{"compound": "alpha-quartz SiO₂", "system": "nearest-neighbor Sn(Si)–Naᵢ pair, charge 0, spin 1/2, about C1 symmetry, nucleus: Na with 6 O at 2.19 to 2.42 Å, part of the defect, 2.89 Å from the atom with the most spin", "method": "PBEsol on HSE06 geometries", "quadrupole coupling eQVzz/h of ²³Na [MHz]": -3.50, "net spin on the atom (in its Voronoi cell) [electrons]": 0.001}